formula & case & theory & remark & log₁₀(k$_0$/s⁻¹) at 900 °C, with the zero-point term absorbed into the prefactor k$_0$ \\
\hline
amorphous fluorinated silicon oxide (SiOF) with 7 at.% fluorine (simulation cell Si$_{36}$F$_8$O$_{68}$) & reaction Si-O + HBr → Si-Br + H-O of one molecule with one Si-O bond, for a single 1.62 Å bond selected for its low transition-state energy, attacked Si coordinated by 1 F and 3 O, leaving O by 2 Si, Si–O–Si angle 122° & transition-state theory on r2SCAN+rVV10 & not checked against measurements; the glass is a bond-switching model; rough, as the saddle's unstable mode wasn't resolved; the attacked bond doesn't fully break; no tunnelling or back reaction & 11.4 \\
vitreous GeSe & reaction Ge-Ge + H2 → Ge-H + H-Ge of one molecule with one Ge-Ge bond, at one 2.5 Å bond picked for a low product, with the attacked Ge bonded to 3 Se and 1 Ge, and the leaving Ge to 4 Ge at angles of 82°, 107° and 112° to the bond & transition-state theory on r2SCAN+rVV10 & not checked against measurements; a learned potential made the glass; no tunnelling or back reaction & 12.5 \\